Computed values

Formula  Case  Functional  Remark  Result
clean (110) facet of W  reaction Hf(NMe2)4 → Hf(NMe2)3* + NMe2* (Hf(NMe2)4 = tetrakis(dimethylamido)hafnium) at a full inhibitor layer of methanethiol (bound by MeSH → CH3S* + ½ H2; 8.1 per nm²), 1.48 nm² cell  r2SCAN+rVV10  not checked against measurements; from a constrained structure, not a true saddle  TS energy relative to separated reactants 4.66 eV; activation barrier relative to the adsorbed state 5.46 eV; ΔE<sub>TS</sub>, inhibited minus uninhibited surface, each at its best site 8.25 eV
amorphous HfO2 with 6.7 OH per nm²  reaction [C5H7O2]* + HfCp2Cl2 → Cl* + [C5H7O2]Hf(C5H5)2Cl* (HfCp2Cl2 = dichlorobis(cyclopentadienyl)hafnium) at a full inhibitor layer of acetylacetone (enol) (bound by Hacac + OH* → C5H7O2* + H2O; 3.3 per nm²), 1.19 nm² cell  ωB97M-V//r2SCAN+rVV10  not checked against measurements; from a constrained structure, not a true saddle; one patch of a glass that a learned potential made  TS energy relative to separated reactants 1.28 eV; activation barrier relative to the adsorbed state 2.09 eV
amorphous Al2O3 with 7.2 OH per nm²  reaction [C5H7O2]* + Ru(tmm)(CO)3 → [C5H7O2]Ru(tmm)(CO)2* + CO (Ru(tmm)(CO)3 = tricarbonyl(trimethylenemethane)ruthenium) at a full inhibitor layer of acetylacetone (enol) (bound by Hacac + OH* → C5H7O2* + H2O; 3.6 per nm²), less one molecule per cell,, 1.11 nm² cell  optB88-vdW//r2SCAN+rVV10  not checked against measurements; an unconfirmed saddle; one patch of a glass that a learned potential made; the slab has a lower form  TS energy relative to separated reactants 1.23 eV; activation barrier relative to the adsorbed state 1.83 eV
clean (0001) facet of Ru  reaction Ru(EtCp)2 → C14H17Ru* + H* (by C-H scission; Ru(EtCp)2 = bis(ethylcyclopentadienyl)ruthenium) at a full inhibitor layer of 1,2,4-triazole (bound by triazole → C2H3N3*; 3.8 per nm²), less one molecule per cell,, 1.57 nm² cell  rev-vdW-DF2//r2SCAN+rVV10  not checked against measurements  TS energy relative to separated reactants -0.23 eV; activation barrier relative to the adsorbed state 0.65 eV; ΔE<sub>TS</sub>, inhibited minus uninhibited surface, each at its best site 1.60 eV; ΔE, separated reactants → adsorbed products -0.96 eV
α-quartz SiO<sub>2</sub>(0001) with a geminal silanol density of 9.7 nm⁻²  etch step (*O)SiCl3 + HCl(g) + H2O(g) → *OH + H2O(g) + SiCl4(g) (HCl breaking the last Si-O back bond, with H2O as the proton's relay; once the site has reacted with 1 HCl), 1.44 nm² cell  HSE06-D3(BJ)//r2SCAN+rVV10  r2SCAN+rVV10 missed its lab check on barriers  barrier height relative to the separated reactants 0.38 eV; reverse barrier from an intermediate 1.77 eV; overall activation barrier including desorption (largest uphill energy difference from any state to a later one) 1.46 eV
amorphous Si<sub>3</sub>N<sub>4</sub> film surface with NH<sub>2</sub> and NH site densities of 4.3 and 4.3 nm⁻², respectively  reaction N-H* + Ru(EtCp)(dmpd) → N-Ru(EtCp)* + Hdmpd (Ru(EtCp)(dmpd) = (2,4-dimethylpentadienyl)(ethylcyclopentadienyl)ruthenium) at a full inhibitor layer of acetylacetone (enol) (bound by Hacac + NH2* → C5H7O2* + NH3; 3.4 per nm²), less one molecule per cell,, 1.16 nm² cell  HSE06-D3(BJ)//r2SCAN+rVV10  not checked against measurements; a higher saddle may lie on the way; from a constrained structure, not a true saddle; its edge-sharing tetrahedra may be unusually reactive; one patch of a glass that a learned potential made; the constraint may raise the top; the slab has a lower form  TS energy relative to separated reactants 2.33 eV; ΔE<sub>TS</sub>, inhibited minus uninhibited surface, each at its best site 2.09 eV
clean (110) facet of Mo  reaction C2H5S* + H2 → EtSH + H* at a full inhibitor layer of ethanethiol (bound by EtSH → C2H5S* + ½ H2; 5.9 per nm²), 1.54 nm² cell  r2SCAN+rVV10  this method missed its lab check on layers' densities and losses; a higher saddle may lie on the way; an unconfirmed saddle  TS energy relative to separated reactants 0.76 eV; largest barrier from a minimum on the path itself 1.62 eV
amorphous Si2N2O  reaction Si-N + HBr → Si-Br + H-N of one molecule with one Si-N bond, at one 1.75 Å bond picked as typical, with the attacked Si bonded to 2 O and 2 N, and the leaving N to 3 Si at angles of 131° and 132° to the bond  r2SCAN on r2SCAN+rVV10 geometries  barely checked against measurements; a learned potential made the glass; probably about 0.2 eV too low, to judge by coupled cluster on molecules  relative TS energy ΔE<sub>TS</sub> (w.r.t. the gas-phase reactant and guest-free glass) 3.40 eV; E<sub>TS</sub> − E(lowest state of the molecule beside the bond) 1.51 eV
amorphous SiO<sub>2</sub> containing one OH for every six silicon atoms (simulated as Si<sub>36</sub>O<sub>75</sub>H<sub>6</sub>)  reaction Si-O + HCl → Si-Cl + H-O of one molecule with one Si-O bond, at one 1.6 Å bond picked as typical, with the attacked Si bonded to 4 O, and the leaving O to 2 Si at an angle of 150° to the bond  r2SCAN on r2SCAN+rVV10 geometries  barely checked against measurements; the glass is a bond-switching model; probably about 0.2 eV too low, to judge by coupled cluster on molecules  relative TS energy ΔE<sub>TS</sub> (w.r.t. the gas-phase reactant and guest-free glass) 1.94 eV; E<sub>TS</sub> − E(lowest state of the molecule beside the bond) 2.13 eV
clean TiN(100)  reaction [C5H7O2]* + Mo(C6H6)2 → [C5H7O2]Mo(C6H6)* + C6H6 at a full inhibitor layer of acetylacetone (enol) (bound by Hacac → C5H7O2* + ½ H2; 3.4 per nm²), 1.78 nm² cell  rev-vdW-DF2//r2SCAN+rVV10  not checked against measurements; a higher saddle may lie on the way; a spectator ligand has slipped on or left its metal; a structure isn't fully relaxed; an unconfirmed saddle  TS energy relative to separated reactants 3.61 eV
bare Cu(111)  reaction [C4H10N]* + HfCl4 → Cl* + [C4H10N]HfCl3 at a full inhibitor layer of butylamine (bound by BuNH2 → C4H10N* + ½ H2; 6.1 per nm²), 1.48 nm² cell  optB88-vdW//r2SCAN+rVV10  not checked against measurements; from a constrained structure, not a true saddle  TS energy relative to separated reactants 2.50 eV; activation barrier relative to the adsorbed state 2.90 eV
amorphous As2Se3  reaction As-Se + H2O → As-OH + H-Se of one molecule with one As-Se bond, at one 2.5 Å bond picked as typical, with the attacked As bonded to 3 Se, and the leaving Se to 2 As at an angle of 88° to the bond  r2SCAN+rVV10  barely checked against measurements; a learned potential made the glass; probably about 0.2 eV too low, to judge by coupled cluster on molecules; the attacked bond doesn't fully break  relative TS energy ΔE<sub>TS</sub> (w.r.t. the gas-phase reactant and guest-free glass) 1.24 eV; E<sub>TS</sub> − E(lowest state of the molecule beside the bond) 1.19 eV
hydrogenated a-SiCN containing 39 atom % H (Si<sub>36</sub>N<sub>22</sub>C<sub>28</sub>H<sub>54</sub> supercell)  reaction Si-C + HF → Si-F + H-C of one molecule with one Si-C bond, at one 1.85 Å bond picked as typical, with the attacked Si bonded to 1 H, 1 N and 2 C, and the leaving C to 1 H and 3 Si at angles of 106°, 110° and 116° to the bond  r2SCAN+rVV10  barely checked against measurements; the glass is a bond-switching model; probably about 0.2 eV too low, to judge by coupled cluster on molecules  relative TS energy ΔE<sub>TS</sub> (w.r.t. the gas-phase reactant and guest-free glass) 1.71 eV; E<sub>TS</sub> − E(lowest state of the molecule beside the bond) 2.42 eV
non-crystalline MgSiO<sub>3</sub>  reaction Si-O + H2O → Si-OH + H-O of one molecule with one Si-O bond, lowest found in a search over such bonds  r2SCAN on r2SCAN+rVV10 geometries  barely checked against measurements; a learned potential made the glass; probably about 0.2 eV too low, to judge by coupled cluster on molecules; the search is unsure in glasses with a metal; the attacked bond doesn't fully break  relative TS energy ΔE<sub>TS</sub> (w.r.t. the gas-phase reactant and guest-free glass) 0.13 eV
hydrogenated amorphous silicon nitride (a-SiN:H, 20 at.% H, Si<sub>44</sub>N<sub>62</sub>H<sub>26</sub> supercell)  reaction Si-H + CH3OH → Si-OCH3 + H2 of one molecule with one Si-H bond, at one 1.49 Å bond picked for a low product, with the attacked Si bonded to 1 H and 3 N, and the leaving H to 1 Si  PBE0-D3(BJ) on r2SCAN+rVV10 geometries  barely checked against measurements; the glass is a bond-switching model; probably about 0.2 eV too low, to judge by coupled cluster on molecules  relative TS energy ΔE<sub>TS</sub> (w.r.t. the gas-phase reactant and guest-free glass) 1.37 eV; E<sub>TS</sub> − E(lowest state of the molecule beside the bond) 2.11 eV